{"compound": "non-crystalline In–Ga–Zn oxide with [In]:[Ga]:[Zn] = 2:1:1", "system": "O atom (bonded to 2 In and 1 Ga; 3.17 Å from the defect) at an O vacancy (charge +2; the missing O was bonded to 2 In and 2 Zn; nearest metals Zn at 1.8 Å, Zn at 2.1 Å, In at 2.3 Å, In at 2.7 Å and Ga at 3.3 Å)", "method": "r2SCAN", "remark": "such values missed their lab check; a learned potential made the glass; includes a lasting rearrangement of the glass", "¹⁷O C_Q [MHz]": 4.32, "electric-field-gradient (EFG) asymmetry η": 0.41}
{"compound": "decomposition of adsorbed SiBr2(CH3)2 to adsorbed SiBr2CH3 and adsorbed CH3 on the Mo(110) surface", "method": "optB88-vdW//rev-vdW-DF2", "remark": "the same calculation in rev-vdW-DF2 missed its lab check; the path may rise further; only an estimate, as no saddle converged; further bonds break past the saddle", "forward barrier E_a,fwd, referenced to the adsorbed reactant [eV]": 0.16, "transition-state energy referenced to the vapour-phase reactant [eV]": -0.85}
{"compound": "gaseous Si(NHtBu)2⁺", "system": "doublet, cation of: bis(tert-butylamido)silicon", "method": "ωB97X-D3(BJ)", "Hirshfeld atomic charge of Si [e]": 0.57, "Hirshfeld charge on each tert-butylamido ligand [e]": 0.21, "integrated spin density on the Si atom (Hirshfeld partitioning)": 0.67, "Hirshfeld spin population on each tert-butylamido ligand": 0.17}
{"compound": "CaF2", "space_group": "Fm-3m", "system": "fluorite-type structure, in tension along [110], other stresses relaxed", "method": "RPBE", "remark": "past the first instability in r2SCAN", "true stress at 27.5% elongation [GPa]": 7.21, "true stress at 30% elongation [GPa]": 7.07}
{"compound": "α-cristobalite SiO2(101) with an F coverage of 4.9 nm⁻²", "system": "ligand transfer F* + Hhfac → hfac* + HF, which hands hfac to a top Si atom (originally bonded to 3 O and 1 F), surface unit cell of 1.63 nm²", "method": "HSE06-D3(BJ)//r²SCAN+rVV10", "remark": "not checked against measurements", "adsorption energy before reaction (negative if bound) [eV]": -0.43, "reaction energy from the separated reactants to the separated products [eV]": 0.80, "ΔE from separated reactants to adsorbed products, prior to desorption [eV]": 0.80, "desorption energy of the gaseous reaction product [eV]": 0.00, "reaction energy from the separated reactants to the separated products, in the surface's lowest form found [eV]": 0.62}
{"compound": "gaseous PH(NH2)⁺", "system": "singlet, cation of: amidohydridophosphorus", "method": "ωB97X-D3(BJ)", "zero-point vibrational energy [eV]": 0.990, "lowest harmonic wavenumber ν̃_min [cm-1]": 833, "maximum harmonic vibrational wavenumber [cm-1]": 3601}
{"compound": "vitreous Si4O5N2", "system": "reaction Si-N + HF → Si-F + H-N of one molecule with one Si-N bond, product of attack on Si with 4 N ligands, at one bond of length 1.62 Å selected for a low TS, leaving N attached to 2 Si at 142° relative to the bond", "method": "r²SCAN+rVV10", "remark": "a learned potential made the glass; the attacked bond doesn't fully break", "r(Si_attacked–N_leaving) [Å]": 1.82, "internuclear distance r between the attacked silicon and the fluorine of the attacking molecule [Å]": 1.64, "d(F_molecule–H_transferred) [Å]": 3.35, "r(leaving N···transferred H) [Å]": 1.02}
{"compound": "freestanding (001)-oriented tetragonal ZrO2 (P42/nmc) thin film with a thickness of 6 cation layers", "system": "orientation referred to a 3.6 Å × 3.6 Å × 5.2 Å cell, in-plane strain ε_xx = ε_yy = +1.5%, uncovered faces", "method": "LDA on r²SCAN+rVV10 geometries", "remark": "not checked against measurements", "excess energy of the equally strained parent bulk over the zero-strain bulk monoclinic polymorph (P21/c) [meV per cation]": 115.3}
{"compound": "gaseous HfF4(OMe2)", "system": "name: (dimethyl ether)tetrafluorohafnium", "method": "ωB97X-D3(BJ)", "Hirshfeld atomic charge of Hf [e]": 0.89, "net charge on each F atom from Hirshfeld population analysis [e]": -0.28, "Hirshfeld charge on the dimethyl ether ligand [e]": 0.26}
{"compound": "unimolecular decomposition of Ta(SiH3)Cl4(g) to Ta(SiH3)Cl3(g) and Cl(g)", "method": "B2GP-PLYP-D3(BJ)//ωB97X-D3(BJ)", "remark": "not checked against measurements", "dissociation energy at 0 K [eV]": 3.97}
{"compound": "amorphous HfO2 film surface with an areal OH density of 6.7/nm²", "system": "reaction O-[C3H9Si]* + HfCl4 → O-HfCl3* + [C3H9Si]Cl at a full inhibitor layer of (dimethylamino)trimethylsilane (bound by SiMe3(NMe2) + H* → SiC3H9* + C2H7N; 2.5 per nm²), A = 1.19 nm², P = 10 Pa", "method": "transition-state theory on optB88-vdW//r²SCAN+rVV10", "remark": "not checked against measurements; one patch of a glass that a learned potential made; with estimated vibrations", "base-10 logarithm of the per-site net rate in s⁻¹ at 150 °C, assuming no competing reactions": -1.4, "base-10 logarithm of the per-site net rate in s⁻¹ at 250 °C, assuming no competing reactions": -1.4, "base-10 logarithm of the per-site net rate in s⁻¹ at 350 °C, assuming no competing reactions": -1.4}
{"compound": "β-Si3N4", "space_group": "P63/m", "system": "Hg on Si's site, net spin 1 μB at charge -3 and 0 μB at charge -4", "method": "HISS", "remark": "it has rearranged away from the named sites; one charge is never the lowest (negative U); an unsure charge correction; such values missed their lab check", "photoluminescence linewidth at 0 K for recombination of a valence-band hole with the defect in charge state -4 [eV]": 0.47}
{"compound": "the reaction TaHBr4* → TaBr4* + H* on Al-terminated Al3Ta(110)", "method": "RPBE//rev-vdW-DF2", "remark": "this method puts whole depositions too far uphill", "ΔE_r (each adsorbed species calculated separately) [eV]": 0.06}
{"compound": "gaseous MgH(OMe)", "system": "name: hydrido(methoxo)magnesium", "method": "binary-encounter-Bethe (BEB) theory on Hartree-Fock orbitals with an ωB97M-V threshold", "remark": "not checked against measurements", "electron collisional ionisation rate coefficient in a Maxwellian plasma with kT_e = 2 eV [m³/s]": 4.7e-16, "electron collisional ionisation rate coefficient in a Maxwellian plasma with kT_e = 3 eV [m³/s]": 3.2e-15, "electron collisional ionisation rate coefficient in a Maxwellian plasma with kT_e = 5 eV [m³/s]": 1.7e-14, "electron collisional ionisation rate coefficient in a Maxwellian plasma with kT_e = 10 eV [m³/s]": 7.2e-14}
{"compound": "SiBr4 adsorbed on OH-terminated amorphous Al2O3 (7.2 OH nm⁻²)", "system": "coverage 0.90 per nm², reacted: split into SiOHBr3 (with OH from the surface, unbound) and Br (on Al), 1 Br-Si bond opened", "method": "r²SCAN+rVV10", "remark": "not checked against measurements; one small patch, and a learned potential made the glass; the surface is metastable, as it has a lower form; other products may be lower", "adsorption energy with surface reaction, referenced to the gas-phase molecule (exothermic negative) [eV]": -1.66}
{"compound": "reaction Ru(CH2CHCHCH2)(PhEt)* → Ru(cyclo[C(CHCH3)CHCHCHCHCH])(CH2CHCHCH2)* + H* on Ru(0001) precovered with 7.5 H per nm²", "system": "1.59 nm² cell, PhEt: ethylbenzene", "method": "harmonic transition-state theory on r²SCAN+rVV10//rev-vdW-DF2", "remark": "the same calculation in rev-vdW-DF2 missed its lab check on clean surfaces' barriers; may be too fast, as any rise to the separated fragments isn't counted", "200 °C forward rate constant, log10(k/s⁻¹)": 10.0, "300 °C forward rate constant, log10(k/s⁻¹)": 10.4, "400 °C forward rate constant, log10(k/s⁻¹)": 10.8, "log10 of the reactive sticking probability at 300 °C, assuming no blocking by the layer": 0.0}